Simulation summary

AsGa, (C(As)–Ga(As)) defect complex, defect charge +1, Cs point symmetry; r²SCAN (remark: the structure may be metastable in r2SCAN; the ground state's spin is unsure); mean distance from C to 4 Ga neighbours (for the defect's C, 64-site cell, one k-point) 2.038 Å; net spin moment 0 μB